PdKCsSi2 (space group P-6m2, no. 187)
functional: r2SCAN meta-GGA
formation energy per atom: -0.1 eV/atom

L12 Ir3Ti (space group Pm-3m, no. 221), at 5 GPa
functional: DFT (PBEsol)
DOS near E_F (about ±0.2 eV): 0.649 states/eV per atom
avg. Fermi velocity v_F: 5.018 10⁵ m/s

InTl3Ba4Sb4 (space group Cm, no. 8)
functional: r2SCAN meta-GGA
formation energy per atom: -0.8 eV/atom

LiScPtSi (space group F-43m), -2% biaxial strain in the (001) plane
functional: DFT (PBEsol)
strain-induced change in total energy: 6.881 meV atom⁻¹
average in-plane stress (tensile positive): -3.695 GPa

ordered AlP0.375As0.5Sb0.125 (space group Pm, no. 6)
functional: HSE06 hybrid DFT
formation energy per atom: -0.6 eV/atom

TlNa2PBr6 (space group R-3, no. 148)
functional: DD-RSH-CAM
calculated band gap: 3.4 eV

InAgAuPt (space group P4_2/mmc, no. 131)
functional: HSE06 hybrid DFT
remark: doubtful: the k-mesh, or the interpolation on it, may be too coarse
DOS near E_F (about ±0.2 eV): 0.362 states/eV per atom

V4Ba5O15 (space group P-3m1, no. 164), on the lattice of Ba5Nb4O15
functional: DFT (PBEsol)
lowest q = 0 optical phonon frequency ν_opt (minus sign if imaginary): -349.7 cm-1